Simulation summary

1. (101)-oriented rutile-type CaCl₂ surface, t_film = 13.9 Å: HSEsol calculated lowest direct band-gap energy E_dir 6.323 eV; vs observed: bulk CaCl2 (Pnnm): band gap 10.5 eV (single crystal, XPS and quantum yield)
2. MgCdZn3Te5 (Imm2), (100) surface, 4.4 Å film: hybrid DFT (HSE06) calculated lowest direct band-gap energy E_dir 2.978 eV
3. (100)-oriented Cs₂PtF₄Cl₂ surface (I4/mmm), t_film = 7.0 Å: MGGAC calculated lowest direct band-gap energy E_dir 3.186 eV
4. In₂S₂Se (R-3m), two-dimensional crystal, 1-layer: rVV10 calculated lowest direct band-gap energy E_dir 0.813 eV